DFT results

Crystal; Symmetry; Method; Result
HfTi5Zn4; P4/mmm; r²SCAN; "Hf 5d orbital occupancy per atom 3.2; centre of gravity of the occupied Hf 5d states with respect to the Fermi energy -1.52 eV; Ti 3d orbital occupancy per atom 3.1; centre of gravity of the occupied Ti 3d states with respect to the Fermi energy -1.35 eV; Zn 3d orbital occupancy per atom 9.9; centre of gravity of the occupied Zn 3d states with respect to the Fermi energy -7.33 eV"
NbEuBa₂O₆; C2/c, No. 15; r²SCAN; "Ba 5p orbital occupancy per atom 5.9; normalized first moment of the occupied Ba 5p projected density of states about the VBM -11.29 eV; Eu 5d orbital occupancy per atom 1.4; normalized first moment of the occupied Eu 5d projected density of states about the VBM -2.93 eV; Eu 4f orbital occupancy per atom 6.2; normalized first moment of the occupied Eu 4f projected density of states about the VBM -0.89 eV"
orthorhombic aluminum molybdate; -; r²SCAN; "Al 3p orbital occupancy per atom 0.6; normalized first moment of the occupied Al 3p projected density of states about the VBM -4.35 eV; Mo 4d orbital occupancy per atom 3.4; normalized first moment of the occupied Mo 4d projected density of states about the VBM -3.84 eV; O 2p orbital occupancy per atom 4.8; normalized first moment of the occupied O 2p projected density of states about the VBM -2.19 eV"
Ga₂CuSrSi; Imm2, No. 44; r²SCAN; "Cu 3d orbital occupancy per atom 9.7; centre of gravity of the occupied Cu 3d states with respect to the Fermi energy -3.29 eV; Ga 4s orbital occupancy per atom 1.1; centre of gravity of the occupied Ga 4s states with respect to the Fermi energy -7.09 eV; Ga 4p orbital occupancy per atom 2.5; centre of gravity of the occupied Ga 4p states with respect to the Fermi energy -3.46 eV"
CdH₂Se₂O₈; P2₁/c, No. 14; r²SCAN; "O 2p orbital occupancy per atom 4.9; normalized first moment of the occupied O 2p projected density of states about the VBM -2.30 eV"
Li₂GeSiS₄; Pmn2₁, No. 31; r²SCAN; "Ge 4s orbital occupancy per atom 1.8; normalized first moment of the occupied Ge 4s projected density of states about the VBM -6.45 eV; Ge 4p orbital occupancy per atom 1.9; Si 3p orbital occupancy per atom 2.2; S 3p orbital occupancy per atom 4.8; normalized first moment of the occupied S 3p projected density of states about the VBM -2.79 eV"
GaCu₃; I4/mmm, No. 139; r²SCAN; "Cu 3d orbital occupancy per atom 9.7; centre of gravity of the occupied Cu 3d states with respect to the Fermi energy -3.41 eV; Ga 4s orbital occupancy per atom 1.3; centre of gravity of the occupied Ga 4s states with respect to the Fermi energy -7.29 eV; Ga 4p orbital occupancy per atom 2.9; centre of gravity of the occupied Ga 4p states with respect to the Fermi energy -4.07 eV"
RbFeSe₂O₇; R-3m, No. 166; r2SCAN+U; "Rb 4p orbital occupancy per atom 6.0; normalized first moment of the occupied Rb 4p projected density of states about the VBM -7.95 eV; Fe 3d orbital occupancy per atom 5.6; normalized first moment of the occupied Fe 3d projected density of states about the VBM -5.60 eV; Se 4p orbital occupancy per atom 1.7; normalized first moment of the occupied Se 4p projected density of states about the VBM -4.85 eV"